Relaxed structures from a DFT study of a C vacancy near the interface of SiO2 on the polar faces of 4H-SiC (model 3)

They can include metastable forms and reference structures, such as a clean host or a free molecule. Learned potentials proposed many of the starting structures, and made any amorphous part.

A periodic cell (C90H8O62Si119, charge -3, net moment 1 μB), relaxed in HSE06:
279
Lattice="11.0972 0 0 -0.4268 11.089 0 -0.2774 0.1456 26.3739" pbc="T T T"
C 7.973 0.883 0.627
C 4.081 4.512 0.639
C 3.272 7.519 0.594
C 11.079 0.124 0.707
C 4.976 1.563 0.718
C 7.089 3.824 0.68
C 5.403 9.718 0.678
C 1.925 2.204 0.791
C 10.083 3.05 0.771
C 1.122 5.235 0.785
C 6.282 6.759 0.825
C 0.311 8.153 0.788
C 2.332 10.435 0.816
C 9.229 6.056 0.861
Si 10.014 9.43 0.931
Si 9.705 1.272 1.284
Si 6.692 2.088 1.304
Si 3.67 2.772 1.282
Si 5.816 5.031 1.333
Si 2.841 5.773 1.285
Si 5.01 8.01 1.334
C 8.238 9.097 1.299
Si 4.095 10.917 1.274
Si 0.689 3.508 1.373
Si 8.807 4.298 1.35
Si -0.141 6.477 1.413
Si 1.979 8.677 1.381
Si 7.003 10.343 1.434
Si 7.96 7.31 1.51
Si 1.542 0.54 1.627
C 9.617 1.141 3.2
C 6.683 2.077 3.184
C 3.692 2.767 3.191
C 8.842 4.192 3.241
C 5.846 4.991 3.221
C 2.905 5.746 3.195
C 5.11 8.034 3.229
C 4.09 10.908 3.179
C 0.711 3.455 3.259
C -0.077 6.41 3.286
C 2.067 8.65 3.265
C 10.23 9.338 3.275
C 1.572 0.519 3.417
C 8.047 7.108 3.36
Si 6.309 0.271 3.628
Si 8.407 2.454 3.828
Si 5.405 3.267 3.83
Si 2.437 3.998 3.84
Si 4.624 6.265 3.844
Si 3.3 1.046 3.884
Si 0.241 1.718 3.907
Si 10.55 4.704 3.879
Si 7.574 5.422 3.896
Si 1.618 6.938 3.878
Si 9.766 7.665 3.889
Si 6.951 8.502 3.933
Si 3.763 9.184 3.857
Si 0.745 9.84 3.93
Si 8.838 10.371 3.874
C 6.327 0.247 5.645
C 8.436 2.475 5.732
C 5.434 3.233 5.726
C 2.454 3.985 5.744
C 4.593 6.201 5.742
C 3.326 1.028 5.77
C 0.31 1.755 5.789
C 10.566 4.709 5.774
C 7.573 5.423 5.782
C 1.617 6.931 5.775
C 9.731 7.654 5.798
C 6.739 8.386 5.808
C 3.75 9.152 5.756
C 0.781 9.877 5.824
C 8.885 10.602 5.785
Si 6.721 1.975 6.308
Si 4.194 10.874 6.337
Si 1.611 0.522 6.396
Si 9.708 1.238 6.374
Si 3.736 2.753 6.367
Si 0.749 3.483 6.385
Si 8.861 4.199 6.371
Si 5.863 4.954 6.365
Si 2.891 5.705 6.378
Si -0.092 6.437 6.399
Si 8.022 7.158 6.39
Si 5.028 7.917 6.377
Si 2.051 8.652 6.406
Si 10.161 9.381 6.405
Si 7.168 10.122 6.359
C 6.72 1.989 8.211
C 5.86 4.958 8.249
C 4.172 10.87 8.239
C 1.608 0.532 8.295
C 9.718 1.256 8.258
C 3.732 2.752 8.252
C 0.761 3.485 8.28
C 8.875 4.215 8.251
C 2.888 5.698 8.275
C -0.083 6.444 8.292
C 8.023 7.169 8.273
C 5.011 7.908 8.269
C 2.042 8.648 8.301
C 10.158 9.392 8.301
C 7.155 10.123 8.252
Si 8.01 0.758 8.848
Si 7.157 3.726 8.836
Si 5.005 1.51 8.853
Si 2.041 2.257 8.916
Si 10.144 2.976 8.886
Si 4.158 4.466 8.901
Si 1.185 5.211 8.917
Si 9.305 5.945 8.895
Si 6.311 6.685 8.877
Si 3.311 7.415 8.925
Si 0.334 8.169 8.944
Si 8.45 8.898 8.902
Si 5.449 9.635 8.872
Si 2.464 10.379 8.898
Si 10.564 11.12 8.921
C 8.005 0.751 10.716
C 4.99 1.509 10.736
C 7.163 3.733 10.703
C 2.045 2.268 10.823
C 10.143 2.977 10.769
C 4.154 4.469 10.797
C 1.18 5.218 10.816
C 9.32 5.954 10.777
C 6.317 6.687 10.751
C 3.298 7.409 10.835
C 8.461 8.898 10.796
C 5.442 9.626 10.758
C 2.454 10.382 10.799
C -0.539 11.135 10.83
C 0.337 8.186 10.867
Si 6.721 1.998 11.259
Si 5.891 4.961 11.349
Si 1.604 0.538 11.424
Si 9.665 1.271 11.419
Si 0.737 3.494 11.411
Si 8.869 4.229 11.36
Si 8.029 7.156 11.421
Si 5.028 7.893 11.383
Si 7.161 10.12 11.358
Si 4.17 10.867 11.37
Si 3.763 2.755 11.463
Si 2.874 5.678 11.478
Si -0.09 6.454 11.464
Si 2.049 8.673 11.486
Si 10.145 9.419 11.499
C 6.71 1.967 13.052
C 8.895 4.235 13.19
C 5.87 4.957 13.168
C 7.14 10.101 13.229
C 1.603 0.571 13.312
C 9.611 1.278 13.333
C 0.712 3.503 13.29
C 8.04 7.144 13.277
C 5.03 7.862 13.255
C 4.181 10.858 13.252
C 3.792 2.755 13.431
C 2.861 5.66 13.435
C -0.066 6.473 13.382
C 2.081 8.702 13.43
C 10.158 9.449 13.466
Si 6.319 0.31 13.728
Si 0.229 1.781 13.822
Si 6.761 8.336 13.792
Si 3.358 1.005 13.889
Si 8.255 2.616 13.875
Si 5.662 3.252 13.902
Si 10.51 4.746 13.892
Si 4.64 6.114 13.854
Si 3.861 9.138 13.946
Si 2.395 3.892 14.021
Si 1.641 6.974 14.033
Si 9.687 7.669 13.973
Si 0.801 9.977 14.048
Si 8.775 10.649 13.967
Si 7.539 5.26 14.058
C 7.111 3.511 15.133
O 6.395 0.464 15.352
O 0.085 1.863 15.441
O 6.724 8.269 15.425
O 3.417 0.829 15.518
O 10.306 4.829 15.542
O 4.794 5.931 15.477
H 9.654 7.629 15.458
O 4.228 9.112 15.586
O 8.449 10.688 15.609
O 2.063 3.616 15.666
O 1.75 7.164 15.684
O 1.01 10.23 15.703
H 7.138 3.588 16.211
Si 7.085 11.084 16.406
Si 1.014 2.641 16.496
Si 5.574 8.73 16.451
Si 2.393 0.162 16.564
Si 10.561 4.881 17.122
Si 4.723 6.049 17.062
Si 1.876 6.767 17.243
O 1.696 1.434 17.313
O 6.315 9.925 17.263
O 7.827 1.2 17.419
O 0.031 3.417 17.525
O 3.201 5.915 17.539
O 5.262 7.521 17.48
O 0.637 5.851 17.582
O 5.509 4.855 17.794
O 2.725 10.554 17.799
O 9.373 5.495 18.049
O 1.832 7.89 18.412
Si 7.55 1.645 18.917
O 7.029 3.171 19.019
Si 5.741 4.127 19.209
Si 9.65 6.325 19.439
O 10.53 7.703 19.416
Si 2.579 10.58 19.406
O 6.457 0.695 19.659
O 8.957 1.515 19.703
O 4.473 3.231 19.672
Si 0.932 8.263 19.718
O 1.16 9.877 19.821
O 8.188 6.757 19.943
O 3.82 9.668 19.92
O 3.058 0.992 20.035
O 6.033 5.265 20.316
O 10.419 5.295 20.43
O 5.892 7.928 20.418
Si 6.796 6.629 20.736
Si 3.829 2.219 20.772
Si 4.79 8.961 21.001
O 1.39 7.69 21.173
Si 6.252 0.623 21.278
Si 9.04 1.669 21.304
O 9.42 3.179 21.641
O 4.996 1.552 21.675
O 5.582 10.179 21.729
O 2.889 3.076 21.759
Si 10.309 4.495 21.826
O 10.118 0.688 21.948
O 7.582 1.277 21.913
O 3.864 8.094 21.981
O 2.739 5.712 22.094
O 7.123 6.519 22.311
Si 2.498 7.304 22.301
O 0.65 4.15 22.449
Si 2.25 4.271 22.644
O 9.504 5.401 22.856
O 8.895 9.632 23.131
Si 8.181 6.075 23.445
Si 9.536 11.09 23.407
O 2.121 7.658 23.861
O 0.337 0.199 24.041
O 2.646 4.207 24.217
O 8.763 7.31 24.253
O 8.941 0.756 24.397
O 7.485 5.13 24.515
Si 8.436 8.854 24.505
O 7.283 2.565 24.622
O 4.229 8.977 24.631
O 6.28 0.155 24.674
O 5.173 3.968 24.66
O 4.097 6.339 24.77
O 6.837 8.913 24.782
Si 3.28 7.724 25.071
Si 7.554 1.073 25.162
Si 6.693 3.924 25.216
Si 3.87 4.776 25.154
Si 5.517 9.748 25.26
Si 0.795 0.484 25.557
O 9.433 9.446 25.57
O 1.394 2.028 25.747
O 1.68 10.58 25.774
H 4.692 1.695 25.995
H 9.85 3.194 26.047
H 0.792 5.364 26.061
H 8.968 6.247 26.145
H 6.118 6.917 26.111
H 0.163 8.151 26.082

A periodic cell (C181H16O124Si238, charge +2), relaxed in HSE06:
559
Lattice="10.6704 11.089 0 -11.524 11.089 0 -0.2774 0.1456 26.3739" pbc="T T T"
C 4.111 4.492 0.613
C 3.266 7.479 0.596
C 3.689 15.586 0.603
C 2.843 18.575 0.588
C -0.974 3.012 0.735
C -5.594 9.65 0.683
C 5.501 9.64 0.721
C -3.495 11.88 0.674
C 7.599 11.875 0.713
C -6.5 12.615 0.707
C 4.596 12.616 0.702
C 1.524 13.271 0.748
C -1.4 14.104 0.734
C -4.398 14.854 0.685
C 6.704 14.859 0.68
C 0.722 16.31 0.748
C 0.035 0.053 0.753
C 1.951 2.183 0.755
C 1.146 5.22 0.751
C -1.807 5.968 0.797
C -4.79 6.712 0.763
C 6.301 6.705 0.771
C 0.327 8.172 0.794
C -2.59 8.978 0.815
C -8.689 10.413 0.838
C 2.401 10.41 0.83
C -0.395 11.143 0.75
C -2.234 17.059 0.799
C -0.097 19.259 0.792
C 8.504 8.973 0.861
Si -7.813 13.838 1.243
Si 3.275 13.848 1.232
Si -1.317 1.266 1.267
Si 0.723 3.499 1.339
Si -2.254 4.248 1.323
Si 2.857 5.733 1.269
Si -6.09 7.945 1.299
Si 4.992 7.922 1.298
Si -6.911 10.885 1.286
Si 4.165 10.892 1.274
Si -1.759 12.354 1.277
Si -4.791 13.113 1.312
Si 6.296 13.134 1.3
Si 0.294 14.587 1.34
Si -2.684 15.328 1.322
Si -5.688 16.059 1.306
Si 5.412 16.077 1.3
Si 2.435 16.832 1.263
Si -3.509 18.279 1.344
Si -0.113 6.457 1.371
Si -3.074 7.207 1.351
Si 2.018 8.657 1.373
Si -0.877 9.447 1.408
Si -3.925 10.184 1.366
Si 7.151 10.194 1.369
Si -0.535 17.542 1.369
Si 1.604 19.747 1.371
Si -1.285 20.536 1.396
Si -9.895 11.634 1.624
Si 1.187 11.635 1.62
C 0.74 3.5 3.231
C -2.247 4.235 3.216
C 2.877 5.731 3.18
C -3.085 7.215 3.233
C -6.092 7.94 3.197
C 4.996 7.945 3.196
C -3.934 10.162 3.239
C -6.933 10.887 3.2
C 4.163 10.876 3.187
C -1.797 12.365 3.2
C 9.291 12.368 3.192
C -4.8 13.109 3.201
C 6.306 13.107 3.189
C -7.807 13.849 3.169
C 3.292 13.849 3.162
C 0.317 14.587 3.231
C -2.672 15.328 3.216
C -5.672 16.067 3.198
C 5.429 16.067 3.191
C 2.454 16.819 3.175
C -3.506 18.317 3.227
C -0.103 6.459 3.253
C 2.035 8.665 3.259
C -0.924 9.426 3.284
C -0.529 17.549 3.252
C 1.609 19.752 3.259
C -1.349 20.505 3.276
C -9.913 11.631 3.415
C 1.185 11.629 3.41
Si 2.457 3.998 3.835
Si -3.526 5.48 3.839
Si 4.569 6.188 3.845
Si -4.378 8.433 3.849
Si -5.224 11.384 3.849
Si -3.089 13.593 3.84
Si 8.01 13.614 3.846
Si -6.091 14.335 3.824
Si 4.991 14.358 3.825
Si 2.025 15.094 3.829
Si -3.958 16.537 3.848
Si 4.152 17.307 3.832
Si 0.334 1.804 3.919
Si -0.537 4.741 3.865
Si 1.6 6.943 3.875
Si -1.378 7.698 3.882
Si 6.669 8.276 3.895
Si -7.352 9.168 3.864
Si 3.72 9.165 3.872
Si 0.758 9.885 3.948
Si -2.223 10.652 3.874
Si 9.051 10.704 3.925
Si 5.787 11.46 3.856
Si -8.174 12.136 3.891
Si 2.897 12.152 3.892
Si -0.122 12.883 3.908
Si -0.96 15.822 3.864
Si 1.184 18.029 3.873
Si -1.79 18.773 3.893
Si 0.367 20.976 3.955
C 2.46 3.999 5.732
C -3.522 5.475 5.73
C 4.584 6.215 5.729
C -4.379 8.428 5.739
C 6.718 8.432 5.728
C -5.225 11.382 5.738
C 5.884 11.372 5.71
C -3.089 13.6 5.733
C 8.01 13.603 5.731
C -6.084 14.344 5.718
C 5.014 14.342 5.713
C 2.035 15.088 5.728
C -3.949 16.564 5.732
C 4.158 17.304 5.724
C 0.319 1.787 5.786
C -0.526 4.74 5.753
C 1.608 6.95 5.762
C -1.38 7.695 5.768
C -7.36 9.172 5.754
C 3.733 9.171 5.753
C 0.758 9.901 5.816
C -2.231 10.647 5.762
C 8.865 10.646 5.752
C -8.197 12.133 5.771
C 2.903 12.133 5.767
C -0.107 12.876 5.783
C -0.953 15.827 5.752
C 1.184 18.039 5.761
C -1.803 18.781 5.769
C 0.333 20.988 5.818
Si 6.301 13.124 6.347
Si 5.438 16.077 6.349
Si -1.383 1.306 6.392
Si 0.758 3.52 6.391
Si -2.234 4.254 6.36
Si 2.879 5.718 6.381
Si -0.1 6.467 6.392
Si -3.092 7.203 6.368
Si -6.083 7.935 6.372
Si 4.99 7.931 6.38
Si 2.028 8.666 6.416
Si -0.959 9.415 6.415
Si -3.942 10.147 6.371
Si 7.155 10.147 6.371
Si -6.924 10.892 6.386
Si 4.157 10.887 6.383
Si -9.908 11.642 6.413
Si 1.178 11.64 6.408
Si -1.812 12.371 6.385
Si -4.801 13.107 6.352
Si -7.783 13.861 6.373
Si 3.311 13.865 6.372
Si 0.331 14.6 6.387
Si -2.658 15.325 6.36
Si -5.662 16.066 6.356
Si 2.462 16.808 6.377
Si -0.514 17.544 6.394
Si -3.502 18.275 6.375
Si 1.62 19.753 6.415
Si -1.366 20.486 6.424
C -2.225 4.247 8.232
C -3.084 7.202 8.246
C 7.158 10.138 8.239
C -4.803 13.106 8.228
C 6.293 13.101 8.217
C -7.79 13.86 8.247
C 3.307 13.86 8.244
C -2.652 15.336 8.233
C -5.662 16.072 8.232
C 5.435 16.072 8.228
C -3.512 18.293 8.243
C 0.762 3.513 8.271
C 2.883 5.723 8.263
C -0.09 6.475 8.275
C -6.088 7.932 8.255
C 5.011 7.932 8.252
C 2.036 8.674 8.295
C -0.952 9.419 8.299
C -3.94 10.138 8.253
C -6.934 10.89 8.261
C 4.167 10.89 8.252
C -9.918 11.642 8.296
C 1.179 11.643 8.293
C -1.807 12.368 8.254
C 9.289 12.365 8.251
C 0.335 14.602 8.269
C 2.456 16.812 8.261
C -0.516 17.563 8.274
C 1.609 19.762 8.296
C -1.38 20.509 8.297
Si -3.942 3.754 8.829
Si -4.367 14.838 8.834
Si -0.104 0.057 8.933
Si 2.043 2.283 8.922
Si -0.949 3.006 8.874
Si 4.151 4.486 8.89
Si 1.18 5.24 8.915
Si -1.798 5.981 8.88
Si -4.788 6.712 8.865
Si 6.307 6.707 8.867
Si 3.303 7.436 8.925
Si 0.327 8.196 8.948
Si -2.654 8.914 8.921
Si -5.651 9.655 8.884
Si 5.444 9.655 8.882
Si -8.636 10.4 8.919
Si 2.456 10.401 8.916
Si -0.536 11.145 8.932
Si -3.515 11.868 8.861
Si 7.582 11.87 8.858
Si -6.519 12.623 8.872
Si 4.574 12.626 8.868
Si 1.613 13.371 8.92
Si -1.376 14.089 8.874
Si 3.725 15.578 8.887
Si 0.756 16.326 8.914
Si -2.222 17.063 8.881
Si 2.882 18.525 8.924
Si -0.093 19.281 8.949
Si -3.079 20.001 8.921
C -0.949 2.99 10.744
C -3.936 3.752 10.685
C -4.779 6.714 10.736
C -3.52 11.857 10.727
C 7.576 11.855 10.721
C -6.531 12.623 10.748
C 4.567 12.623 10.743
C -1.375 14.081 10.746
C -4.362 14.843 10.69
C -5.206 17.804 10.736
C -0.115 0.065 10.833
C 4.144 4.489 10.775
C 1.176 5.243 10.807
C -1.778 5.983 10.758
C 3.299 7.433 10.825
C -2.641 8.903 10.827
C -5.654 9.649 10.763
C 5.444 9.649 10.758
C -8.642 10.406 10.806
C 2.457 10.407 10.803
C -0.541 11.154 10.835
C -9.478 13.378 10.822
C 1.619 13.379 10.82
C 3.717 15.577 10.773
C 0.749 16.332 10.806
C -2.206 17.073 10.757
C 2.871 18.521 10.826
C -3.069 19.993 10.823
C 0.337 8.211 10.861
C -0.09 19.3 10.859
Si -2.217 4.247 11.301
Si -5.224 4.986 11.296
Si -4.802 13.109 11.275
Si 6.294 13.11 11.272
Si -2.643 15.335 11.304
Si -5.65 16.073 11.299
Si 0.739 3.517 11.408
Si -3.074 7.158 11.432
Si -6.073 7.918 11.385
Si 5.023 7.917 11.386
Si -3.942 10.137 11.382
Si 7.154 10.137 11.381
Si -6.924 10.891 11.388
Si 4.172 10.893 11.386
Si -9.917 11.65 11.436
Si 1.179 11.65 11.435
Si -1.858 12.382 11.424
Si 9.239 12.382 11.423
Si 0.311 14.606 11.408
Si -3.501 18.246 11.432
Si 2.872 5.702 11.475
Si -0.086 6.48 11.462
Si -9.046 8.698 11.491
Si 2.05 8.699 11.491
Si -0.949 9.439 11.514
Si -7.762 13.868 11.468
Si 3.334 13.869 11.466
Si 2.445 16.792 11.474
Si -0.513 17.568 11.461
Si -1.374 20.528 11.513
C -2.189 4.259 13.117
C -5.241 4.991 13.106
C -4.808 13.089 13.08
C 6.29 13.089 13.076
C -2.615 15.349 13.121
C -5.668 16.081 13.109
C 7.142 10.112 13.249
C 0.708 3.525 13.281
C -6.068 7.884 13.253
C 5.029 7.884 13.253
C -3.956 10.113 13.251
C -6.905 10.888 13.267
C 4.194 10.888 13.264
C -9.918 11.685 13.312
C 1.181 11.685 13.312
C -1.914 12.396 13.344
C 9.182 12.395 13.341
C 0.282 14.615 13.282
C 2.865 5.682 13.428
C -0.061 6.494 13.375
C -3.069 7.109 13.351
C -9.014 8.729 13.42
C 2.084 8.729 13.419
C -7.727 13.876 13.44
C 3.371 13.875 13.438
C 2.438 16.77 13.426
C -0.488 17.583 13.374
C -3.496 18.199 13.35
C -0.942 9.466 13.468
C -1.368 20.555 13.465
Si 0.238 1.803 13.831
Si -2.816 2.661 13.843
Si -4.355 8.355 13.832
Si 6.741 8.354 13.831
Si -5.197 11.426 13.764
Si 5.901 11.427 13.763
Si -0.188 12.893 13.833
Si -3.242 13.75 13.845
Si -0.585 4.768 13.88
Si -3.561 5.268 13.863
Si 4.634 6.142 13.857
Si -8.162 12.118 13.911
Si 2.935 12.118 13.91
Si -5.873 14.395 13.875
Si 5.224 14.395 13.872
Si -1.011 15.857 13.884
Si -3.988 16.357 13.866
Si 4.207 17.232 13.853
Si 2.388 3.919 14.032
Si 1.651 7.004 14.031
Si -1.383 7.689 14.006
Si -7.237 9.166 13.956
Si 3.859 9.167 13.954
Si -2.32 10.667 13.99
Si 8.779 10.666 13.987
Si 1.962 15.008 14.031
Si 1.225 18.093 14.03
Si -1.809 18.778 14.004
Si -10.288 10.001 14.061
Si 0.808 10.001 14.061
C -3.934 3.734 15.082
C -4.361 14.825 15.086
O 0.085 1.878 15.44
O -5.068 11.652 15.375
O 6.036 11.655 15.374
O -0.337 12.968 15.441
O -0.896 4.84 15.507
O -6.24 5.937 15.46
O 4.859 5.935 15.465
H -1.403 7.66 15.486
O -4.385 8.252 15.453
O 6.71 8.252 15.453
O -8.104 11.937 15.53
O 2.997 11.933 15.529
O -1.319 15.932 15.512
H -1.831 18.751 15.485
O -6.859 9.144 15.581
O 4.238 9.148 15.579
O -2.638 10.684 15.62
O 8.462 10.679 15.617
O 2.045 3.641 15.658
O 1.774 7.21 15.664
O -10.083 10.255 15.701
O 1.014 10.255 15.701
O 1.623 14.73 15.658
O 1.344 18.297 15.663
H -3.932 3.728 16.167
H -4.359 14.818 16.17
Si -3.984 11.105 16.442
Si 7.118 11.102 16.441
Si 1.008 2.657 16.506
Si -5.538 8.743 16.478
Si 5.557 8.744 16.476
Si 0.587 13.747 16.507
Si -9.129 11.267 16.586
Si 1.97 11.266 16.586
Si -0.587 4.895 17.093
Si 4.712 6.048 17.062
Si -1.008 15.985 17.098
Si 4.285 17.135 17.056
Si 1.864 6.766 17.22
Si 1.439 17.859 17.22
O -4.792 9.949 17.26
O 6.305 9.95 17.258
O -9.826 12.547 17.32
O 1.278 12.547 17.319
O 0.001 3.442 17.496
O 0.587 5.884 17.482
O 3.177 5.883 17.473
O -5.875 7.529 17.486
O 5.216 7.534 17.487
O -3.615 12.29 17.454
O 7.497 12.277 17.461
O -0.418 14.532 17.499
O 0.164 16.976 17.488
O 2.751 16.975 17.472
O -8.38 10.547 17.807
O 2.713 10.541 17.808
O 5.077 15.944 17.779
O -6.015 15.958 17.8
O -1.77 5.503 18.02
O -2.189 16.588 18.033
O 1.829 7.853 18.416
O 1.405 18.949 18.411
Si -3.916 12.756 18.949
Si 7.182 12.751 18.95
O -4.478 14.267 18.997
O 6.607 14.257 18.983
Si -5.783 15.197 19.204
Si 5.301 15.186 19.185
Si -1.471 6.278 19.44
O -0.581 7.649 19.43
Si -8.507 10.542 19.42
Si 2.577 10.541 19.421
Si -1.896 17.378 19.445
O -1.003 18.746 19.426
O -7.04 14.275 19.637
O 4.044 14.263 19.618
Si 0.916 8.222 19.715
O -4.989 11.776 19.678
O 6.116 11.766 19.683
Si 0.495 19.318 19.712
O -9.927 9.837 19.835
O 1.16 9.831 19.835
O -2.522 12.684 19.77
O 8.57 12.699 19.784
O -7.256 9.626 19.913
O 3.831 9.631 19.923
O -2.918 6.693 20.003
O -3.346 17.811 19.99
O -8.448 12.037 20.058
O 2.632 12.036 20.057
O -5.101 5.212 20.318
O -5.507 16.311 20.341
O -0.689 5.179 20.356
O -1.133 16.291 20.389
O -5.221 7.861 20.518
O 5.868 7.873 20.512
Si 3.42 13.275 20.748
Si -4.321 6.548 20.775
Si -7.664 13.275 20.758
Si -4.739 17.661 20.776
Si -6.314 8.941 21.032
Si 4.776 8.946 21.037
O 1.371 7.63 21.168
O 0.943 18.722 21.164
Si -5.237 11.693 21.286
Si 5.853 11.695 21.289
Si -2.461 12.761 21.374
Si 8.619 12.788 21.387
O -5.502 10.162 21.738
O -6.488 12.632 21.668
O 4.599 12.633 21.658
O 2.505 14.152 21.746
O -1.674 3.189 21.832
Si -0.736 4.497 21.814
O 5.588 10.167 21.75
O -8.585 14.145 21.757
O -2.072 14.248 21.818
Si -1.167 15.575 21.831
O -7.281 8.15 22.049
O -1.405 11.715 21.998
O 9.68 11.755 22.026
O -3.913 12.325 21.971
O 7.171 12.335 21.985
O 2.805 5.709 22.102
O 3.817 8.151 22.06
O 2.379 16.802 22.099
Si 2.478 7.285 22.292
Si 2.05 18.379 22.29
O 0.704 4.146 22.425
O -3.982 6.355 22.354
O 0.28 15.246 22.438
O -4.384 17.512 22.357
Si 2.302 4.259 22.613
Si 1.879 15.354 22.612
O -1.439 5.559 22.789
O -1.89 16.594 22.838
O -2.317 9.598 23.273
O 8.735 9.656 23.312
Si -2.841 5.975 23.418
Si -1.593 11.038 23.44
Si -3.272 17.099 23.438
Si 9.494 11.078 23.464
O 2.034 7.596 23.865
O 1.6 18.694 23.858
O -11.231 11.041 24.13
O -0.125 11.039 24.118
O 2.695 4.195 24.206
O 2.288 15.283 24.199
O -2.473 7.246 24.325
O -2.833 18.379 24.32
Si -3.031 8.727 24.431
O -3.311 4.867 24.476
O -4.638 8.657 24.533
O -2.506 11.876 24.467
O 8.601 11.925 24.512
O -3.828 16.069 24.526
Si -3.462 19.827 24.452
O 6.458 8.596 24.56
O -6.269 15.168 24.634
O 4.855 15.231 24.618
O -7.135 9.12 24.701
O 3.969 9.103 24.74
O -5.165 11.139 24.691
O 5.964 11.08 24.704
O -4.321 13.547 24.672
O 6.675 13.493 24.714
O 4.089 6.391 24.783
O 3.655 17.5 24.773
Si -7.924 7.738 25.044
Si 3.905 4.804 25.109
Si 3.172 7.712 25.054
Si 3.487 15.918 25.101
Si -5.715 9.696 25.198
Si 5.398 9.653 25.213
Si -3.931 12.089 25.19
Si 7.158 12.067 25.211
Si -4.776 14.971 25.202
Si 6.329 14.968 25.195
Si -10.695 11.491 25.568
Si 0.388 11.488 25.565
O 1.36 1.97 25.731
O 0.934 13.057 25.726
O -2.536 9.398 25.809
O 8.486 9.447 25.85
O -9.356 10.556 25.806
O 1.737 10.556 25.802
H -1.215 3.183 26.011
H 0.818 5.357 26.027
H -5.049 6.863 26.042
H -6.771 12.743 25.983
H 4.324 12.748 25.977
H -1.644 14.272 26.01
H 0.388 16.448 26.024
H -2.055 6.134 26.081
H 6.042 6.846 26.05
H 0.048 8.329 26.072
H -2.486 17.222 26.084
H -0.372 19.414 26.069
